DFT results

DFT (r2SCAN) predicts that SrLiOF [Pnma, #62] has a bulk modulus B0 of 72 GPa. r2SCAN+rVV10 gives Ba9Sb2Te6 [R-3, #148] a bulk modulus B0 of 26 GPa. r2SCAN+rVV10 gives SnThBaO [P4/nmm, #129] a bulk modulus B0 of 56 GPa. r2SCAN+rVV10 gives BiNaS2 [C2/c, #15] a bulk modulus B0 of 29 GPa. DFT (r2SCAN) predicts that Zr3HfC2 [P-3m1, #164] has a bulk modulus B0 of 124 GPa. DFT (r2SCAN) predicts that LiSi2BO6 [I-42d] has a bulk modulus B0 of 73 GPa. DFT (r2SCAN) predicts that SnGe2 [Imma, #74] has a bulk modulus B0 of 58 GPa. In the lab, HfO2 (PbCl2 type, Pnma) shows a bulk modulus of 340 GPa. DFT (r2SCAN) gives HfO2 [Pca21, #29] a bulk modulus B0 of 222 GPa.